compound & case & method & remark & RA_doped − RA_clean [fΩ m²] & area-specific resistance [fΩ m²] & electron reflection coefficient R (mean) [%] & Landauer conductance per unit cross-sectional area [×10¹⁵ S/m²] \\
\hline
Cl solute at the Σ5(001) twist GB in bcc Mo & solute in interstitial positions, 2.01 per nm² of boundary area & r²SCAN + Landauer transport & this method missed its lab check on pure metals' clean boundaries; may not be converged & 0.29 & 1.40 & 63.4 & 0.4519 \\
H at the Σ13 (320)[001] symmetric tilt grain boundary in fcc Cu & interstitial, 1.45 solute atoms per nm² & LAK + Landauer transport & the same calculation in r2SCAN missed its lab check on pure metals' clean boundaries; may not be converged & 0.022 & 0.142 & 14.1 & 0.9978 \\
Al at the symmetric (10$\bar{1}$2)[1$\bar{2}$10] tilt GB in Ru (hcp) & Ru-site substitution, solute areal density 1.46 nm⁻² & PBEsol + Landauer transport & the same calculation in r2SCAN missed its lab check on pure metals' clean boundaries; may not be converged & 0.017 & 0.561 & 49.3 & 0.8789 \\